Compound  Case  Functional  Remark  Activation barrier relative to the adsorbed reactant [eV]  Reverse barrier referenced to the products adsorbed separately [eV]
step HCOOH* → HCO* + OH* on the (211) surface of iridium precovered with 1.6 (EtCp) per nm²  A = 1.82 nm²  r2SCAN+rVV10//rev-vdW-DF2  the same calculation in rev-vdW-DF2 missed its lab check on clean surfaces' barriers  0.46  1.44